DFT results

| formula | symmetry | system | method | result |
|---|---|---|---|---|
| Sc3C2 | R-3c | Hf_{Sc} defect, on 1 of 18 sublattice sites | r²SCAN | lattice constant a 5.715 Å; lattice constant c 16.14 Å; mean distance from the doped site to its 4 nearest neighbours 2.288 Å; change in volume per atom -0.140 % |
| Fe7Co2 | P-3m1 | (0001) surface, 21.8 Å film | PBEsol | density of states within about 0.2 eV of the Fermi level 0.817 states/eV per atom; spin polarisation near the Fermi level -7.98 %; largest spin moment on one atom 2.832 μB |
| Au4GeO4 | P42/n | - | r2SCAN0 | calculated band gap 2.20 eV |
| CoAg2Cu | Pmm2 | Fe_{Cu} defect, on 1 of 8 sublattice sites | MACE-MPA-0 (machine-learned potential) | substitution energy 0.23 eV |